Task: estimate the HSE06 on r2SCAN geometries result for an O atom (bonded to 3 In; 3.80 Å from the defect) at an O vacancy holding two H (charge 0; as two H on metals; the missing O was bonded to 2 In and 1 Ga; nearest metals Ga at 1.9 Å, In at 2.0 Å, In at 2.1 Å, In at 3.4 Å and In at 3.8 Å) in amorphous In-Ga oxide (In:Ga = 2:1) (remark: such values missed their lab check; a learned potential made the glass; the structure isn't a minimum in HSE06; includes a lasting rearrangement of the glass).
Answer: ¹⁷O quadrupole coupling constant (C_Q) 5.77 MHz

Q: What does HSE06 hybrid DFT give for F interstitial in amorphous In₂O₃ (site where it relaxes to a fluoride ion in the -1 charge state, d(F–In) = 2.21, 2.22, 2.44 Å, EF = EC, μ_F = ½E(F₂)) (remark: a learned potential made the glass; not checked against measurements; one site in one model)?
A: The E_f (q = -1) is -2.87 eV.

Task: estimate the HSE06 + transition-state theory with r2SCAN prefactors result for H at an interstitial site in amorphous In-Ti oxide (In:Ti = 5:1 at. ratio) (sample #4, 155 atoms) (remark: a learned potential made the glass; the activation energy is too high, to judge by measurements on In-Ga-Zn oxides).
Answer: log10 D (cm²/s) at 100 °C, q = +1 -15.0, log10 D (cm²/s) at 200 °C, q = +1 -12.1, log10 D (cm²/s) at 300 °C, q = +1 -10.3 and log10 D (cm²/s) at 400 °C, q = +1 -9.0

Q: What does r2SCAN ΔSCF on r2SCAN+rVV10 geometries give for a surface Zn atom (bonded to 3 O, and to 3 F of the adsorbate; 1.5 Å below the adsorbate-free surface's top heavy atom) beside reacted MoF6 (turned into F6MoO (with O from the slab, on Zn)) on hydroxylated wurtzite ZnO(101̄0) with 3.0 terminal OH, 3.0 bridging OH and 3.0 H₂O per nm² (0.75 nm⁻² coverage) (remark: its lab check passed, but had no case like this; other products may be lower)?
A: The ΔBE(Zn 2p3/2) vs. the substrate peak is 0.26 eV, the initial-state Zn 2p3/2 chemical shift referenced to the substrate signal is -0.34 eV and the Zn 2p3/2 core-level shift from the substrate line (final-state part only) is 0.60 eV.